{"compound": "fluorinated monoclinic HfO2(001), with 7.6 bridging F per nm²", "system": "Mo atom (bonded to 6 C) of intact adsorbed Mo(CO)6, coverage 0.95 per nm²", "method": "r2SCAN+rVV10", "remark": "one of several forms of this termination; the surface is metastable, as it has a lower form", "d_min(Mo–C) [angstrom]": 2.03, "max. Mo-C bond distance [angstrom]": 2.08, "Δz above the uppermost heavy atom of the adsorbate-free surface [angstrom]": 3.2}